| Formula | Symmetry | System | Method | Remark | DOS near E<sub>F</sub> (about ±0.2 eV) [states/eV per atom] |
|---|---|---|---|---|---|
| TiZrHfN<sub>3</sub> | Imm2 | (010)-oriented surface, slab thickness = 8.9 Å | DFT-PBEsol | - | 0.448 |
| Mo3CrN4 | P-3m1 | (10-10) surface, 4.9 Å film | DFT-r2SCAN | doubtful | 0.541 |
| AuZnGe<sub>2</sub> | Pmn2<sub>1</sub> | (100)-oriented surface, slab thickness = 8.0 Å | revPBE | - | 0.336 |
| Nb2CO | P-6m2 | (11-20) surface, 4.5 Å film | DFT (LDA) | - | 0.841 |
| Zr2AlN | P63/mmc | (10-10) surface, 14.0 Å film | DFT-PBEsol | - | 0.611 |
| L12 Cu<sub>3</sub>Au | - | (111)-oriented surface, slab thickness = 10.7 Å | DFT-r2SCAN | - | 0.350 |
| CuTa<sub>3</sub> | Pm-3m | (111)-oriented surface, slab thickness = 7.0 Å | DFT-PBEsol | - | 1.041 |
| B2 AlRu | Pm-3m | (110) surface, 8.4 Å film | DFT-PBE | - | 0.866 |
| ZnPdSrSi<sub>2</sub> | I-4m2 | (100)-oriented surface, slab thickness = 4.3 Å | DFT-PBE | - | 0.450 |
| fcc Pt | - | (001)-oriented surface, slab thickness = 7.9 Å | DFT-r2SCAN | - | 1.693 |
| MoHfCN | P3m1 | (11-20)-oriented surface, slab thickness = 4.5 Å | DFT-PBEsol | - | 0.775 |
| Cu<sub>2</sub>Sb | P4/nmm | (001)-oriented surface, slab thickness = 18.4 Å | r2SCAN+SOC | doubtful | 0.355 |